r2SCAN+rVV10 predicts that TiN(111) with a full layer of O in place of the next N layer, with adsorbed H2O (1.08 intact molecules per nm²) (remark: an idealized termination) has a shortest interfacial O-Ti bond, adsorbate O to substrate Ti of 2.30 angstrom and a largest adsorption-induced change in O-H bond length of 0.005 angstrom.